{"formula": "KAuS", "sg": "Cmcm", "case": "-2.4% strain along [001], no Poisson relaxation", "xc": "PBEsol", "harmonic mean of the directional hole effective masses [m₀]": 0.818}